TaNb2Ru9 (0001) surface (space group P-3m1), thickness t = 13.3 Å by SevenNet-0 (machine-learned potential) → surface energy σ 2.06 J/m²
CdHg2STe2 (11-20) surface (space group P3m1), thickness t = 9.1 Å by PET-MAD-S 1.6 (machine-learned potential) → surface energy σ 0.18 J/m²
KO4I (001) surface (space group I4_1/a), thickness t = 13.0 Å by PET-OMat-S (machine-learned potential) → surface energy σ 0.14 J/m²
HfZrSe4 (space group P21/m), (010) surface, 5.9 Å film by GGA-PBEsol (remark: doubtful: it includes the strain energy of another functional's geometry) → surface energy σ 1.05 J/m²
Al5P2As2Sb (010) surface (space group Imm2), thickness t = 4.0 Å by DFT-LDA → surface energy σ 0.76 J/m²
HfTiSi4 (010) surface (space group Amm2), thickness t = 3.6 Å by optB88-vdW (remark: doubtful: it includes the strain energy of another functional's geometry) → surface energy σ 2.10 J/m²
RuNbO4 (100) surface (space group Cmmm), thickness t = 13.0 Å by optB88-vdW (remark: doubtful: it includes the strain energy of another functional's geometry) → surface energy σ 1.33 J/m²
periclase (magnesium monoxide), (001) surface plane, thickness t = 4.2 Å by WC (remark: doubtful: it includes the strain energy of another functional's geometry) → surface energy σ 0.96 J/m² [lab value: surface energy 1.15 J/m² (rock-salt, (001) face)]
In3GaN4 (010) surface (space group Cm), thickness t = 5.2 Å by optB88-vdW (remark: doubtful: it includes the strain energy of another functional's geometry) → surface energy σ 1.58 J/m²
HfTiSi2 (100) surface (space group Pmn2_1), thickness t = 9.2 Å by vdW-DF-cx (remark: doubtful: it includes the strain energy of another functional's geometry) → surface energy σ 2.27 J/m²
InGaAsSb (11-20) surface (space group R3m), thickness t = 4.4 Å by MACE-MPA-0 (machine-learned potential) → surface energy σ 0.38 J/m²
AlSb (space group F-43m), (110) surface, 19.8 Å film by GGA-PBEsol (remark: doubtful: it includes the strain energy of another functional's geometry) → surface energy σ 0.63 J/m²
t-tellurium (0001) surface, thickness t = 8.0 Å by SevenNet-l3i5 (machine-learned potential) → surface energy σ 0.19 J/m²
InGaPAs (11-20) surface (space group R3m), thickness t = 6.2 Å by PET-OMAD-S (machine-learned potential) → surface energy σ 0.61 J/m²
TiSe (space group Pnma), (001) surface, 12.3 Å film by DFT-LDA (remark: doubtful: it includes the strain energy of another functional's geometry) → surface energy σ 1.35 J/m²
Mg2ZnO3 (010) surface (space group C2/m), thickness t = 4.5 Å by SevenNet-l3i5 (machine-learned potential) → surface energy σ 1.83 J/m²